First-principles data

cubic FeCo(110) on a cubic BaSnO₃(110) substrate by r2SCAN+rVV10 with HSE06 band edges (remark: this method failed a lab check: a barrier's change between two metals on one substrate) -> Φ_Bn -0.469 eV, Φ_Bp 3.05 eV
cubic Cr(100) on a hexagonal Si₃N₄(10-10) substrate by r2SCAN+rVV10 with HSE06 band edges (remark: this method failed a lab check: a barrier's change between two metals on one substrate) -> Φ_Bn 3.47 eV, Φ_Bp 2.32 eV